Calculated properties

[BEEF-vdW on rev-vdW-DF2 geometries] pristine Ir(111), ordered monolayer of the carboxylic acid C7H6O2 (R-COOH → RCOO* + ½ H2, R = phenyl), coverage 4.49 molecules nm⁻², 2 per surface cell (remark: not checked against measurements; a thicker slab probably binds a little more strongly): per-molecule reaction energy ΔEr (from the uncoated surface and gaseous reactant, ΔEr < 0 favorable) = -0.63 eV
[HISS] Cl on O's site in amorphous In-Zn oxide (In:Zn = 5:1), at an O site originally bonded to Zn at 1.90 Å, In at 2.09 Å, In at 2.22 Å (remark: a learned potential made the glass; not checked against measurements; one site in one model): Fermi level, counted upwards from the conduction band minimum, at which the ion takes two electrons and parts into a neutral O vacancy and a distant ion (charge +1) = 1.76 eV
[r²SCAN-D4/SMD//B3LYP-D4] Al(NH₂)₂(NH₃)–NHAl(NH₂)₂(NH₃) + H₃O⁺(aq) (Al–N acid hydrolysis, AlN cluster model), 3 additional explicit water molecules, 1 M etchant, hydrolysis (remark: this method missed its lab check; includes the metal's uptake of water; the metal may hold too few waters; forms with a further bridge, which can be much lower, were left out): G(reactant complex) − G(separated reactants) at 25 °C = -368.0 kJ/mol, free energy change from the separate reactants to the Al-N bond-breaking transition state at 25 °C = -315.4 kJ/mol, relative free energy of the product complex (PC) at 25 °C, with the sum of the isolated reactants set to zero = -369.9 kJ/mol
[DFT-r2SCAN] zb-AlN with 4.17% As on the anion sublattice, unstrained Al₄₈N₄₆As₂ supercell (remark: not checked against measurements): unit-cell parameter a = 4.421 Å
[rev-vdW-DF2] HCOOH(a) → HCOO(a) + H(a) on the Pt(111) facet (remark: this method missed its lab check): activation energy from the adsorbed reactant = 0.52 eV, energy of the activated complex relative to the reactant in the gas phase = -0.09 eV
[transition-state theory with Eckart tunneling on CCSD(T)//ωB97X-D3(BJ)] protolysis CrO₂Cl₂ + HN(CH₃)₂ → CrO₂(N(CH₃)₂)Cl + HCl (gas phase) (remark: the same calculation in ωB97M-V missed its lab check on rates; its basis overbinds saddles with such heavy atoms, so the barrier is probably too low): log10 of the bimolecular rate constant in cm³/(molecule·s) at 100 °C (high-pressure limit) = -17.9, log10 of the bimolecular rate constant in cm³/(molecule·s) at 200 °C (high-pressure limit) = -17.2, log10 of the bimolecular rate constant in cm³/(molecule·s) at 300 °C (high-pressure limit) = -16.7, log10 of the bimolecular rate constant in cm³/(molecule·s) at 400 °C (high-pressure limit) = -16.3
[BEEF-vdW on rev-vdW-DF2 geometries] bare rutile SnO₂(110), ordered monolayer of the thiol C6H6S (R-SH → RS* + H*, R = phenyl, H* on a surface anion), coverage 3.11 molecules nm⁻², 2 per surface cell (remark: not checked against measurements; sensitive to the slab's thickness): per-molecule reaction energy ΔEr (from the uncoated surface and gaseous reactant, ΔEr < 0 favorable) = -1.59 eV
[harmonic transition-state theory on rev-vdW-DF2] the reaction Mo(NH3)(PF3)4* → Mo(NH2)(PF3)4* + H* on Mo/N-terminated β-Mo2N(001) (remark: this method missed its lab check on barriers): log10 of the rate constant of the forward reaction in s⁻¹ at 200 °C = 7.0, log10 of the rate constant of the forward reaction in s⁻¹ at 300 °C = 7.9, log10 of the rate constant of the forward reaction in s⁻¹ at 400 °C = 8.6, log10 of the backward rate constant in site⁻¹ s⁻¹ at 300 °C and unit coverages = -7.8
[HSE06 on r²SCAN+rVV10 geometries] a bilayer of GaSe-type Ga2SSe (S-Ga-Ga-Se from the bottom) in AbbA BaaB stacking, sites lettered from the bottom, anions in capitals (remark: not checked against measurements): calculated VBM–CBM gap = 2.60 eV
[rev-vdW-DF2//r²SCAN+rVV10] hexagonal La₂O₃(0001) with no adsorbed species, ligand transfer O* + SF4 → O-SF3* + F*, which hands F to a top La atom (originally bonded to 6 O), cell area 1.20 nm² (remark: not checked against measurements): pre-reaction adsorption energy, negative for a bound state = -1.29 eV, reaction energy with the separated reactants as the zero of energy = -1.61 eV, minimum ΔE_rxn over the sites sampled (separated reactants → product) = -2.61 eV
[binary-encounter-Bethe (BEB) theory on G0W0 levels//ωB97X-D3(BJ)] gaseous FeBr2(CO)4, name: dibromotetracarbonyliron (remark: not checked against measurements): electron collisional ionisation rate coefficient in a Maxwellian plasma with kT_e = 2 eV = 7.5e-16 m³/s, electron collisional ionisation rate coefficient in a Maxwellian plasma with kT_e = 3 eV = 5.4e-15 m³/s, electron collisional ionisation rate coefficient in a Maxwellian plasma with kT_e = 5 eV = 3.2e-14 m³/s, electron collisional ionisation rate coefficient in a Maxwellian plasma with kT_e = 10 eV = 1.6e-13 m³/s
[DFT-r2SCAN] O interstitial defect near the Al₂SiO₅–GaN(0001) interface, 5.4 Å into the GaN from interface 2, the N face, (000-1), of GaN against Al2SiO5, bonded to 4 Ga at charge +2, bonded to 3 Ga at charge -2 (remark: one site in one model; the same calculation in HSE06 missed its lab check): effective Hubbard correlation energy U of the defect at charge -1 = -1.11 eV
[ωB97X-D3(BJ)] the gas-phase insertion B(CH3)3 + SiHCl → CH3B(CH3)SiHClCH3: B···C separation in the product after cleavage of this bond = 3.24 Å, Mayer bond order (MBO) of the cleaved B–C bond in the product = 0.00, distance between the newly bonded B and Si atoms in the product = 2.02 Å, product Mayer bond order for the newly created B–Si bond = 0.94, distance between the newly bonded Si and C atoms in the product = 1.87 Å, product Mayer bond order for the newly created Si–C bond = 1.12
[DFT-r2SCAN] amorphous 1:2:1 indium-gallium-zinc oxide, Ga atom (bonded to 4 O; 2.70 Å from the defect) at an O vacancy holding one H (charge +1; as H on metal; the missing O was bonded to 2 Ga and 1 Zn; nearest metals Ga at 1.6 Å, Zn at 2.6 Å, Ga at 2.7 Å, Ga at 2.9 Å and Ga at 3.1 Å) (remark: not checked against measurements; a learned potential made the glass; without the cell's charged background, about 0.2 eV higher per unit of positive charge; with the core hole its sign may differ): Ga 1s binding energy shift in the initial-state approximation, relative to the Ga mean in the pristine film = 0.44 eV, change in the atom's initial-state Ga 1s binding energy on introducing the defect = 0.44 eV
[r²SCAN with half a core hole] amorphous indium-gallium oxide (3:1 In:Ga), O atom (neighbours Ga at 1.93 Å (which has 6 O), Ga at 1.94 Å (5 O), In at 2.04 Å (5 O)), quenched structure 5, no defects, broadening of 1 eV, energy axis shifted so the ZnO peak matches experiment (remark: not checked against measurements; a learned potential made the glass): O K-edge absorption cross section at the 1st of 2 peaks = 1.25 Mb, O K-edge absorption cross section at the 2nd of 2 peaks = 0.86 Mb
[DD-PBE0 on HSE06 geometries] beta-gallium(III) oxide, F(O)-Li(Ga) complex, charge 0, spin 1/2, on the Ga site with 4 O at a mean 1.84 Å and the O site with 3 Ga at a mean 1.91 Å, about C1 symmetry, nucleus: Ga with 4 O at 1.82 to 1.86 Å, 3.31 Å from the atom with the most spin (remark: the isotropic part lacks core polarization): ⁶⁹Ga isotropic hyperfine coupling = -14.3 MHz, axial hyperfine coupling constant b of ⁶⁹Ga (with A∥ = a + 2b) = 0.47 MHz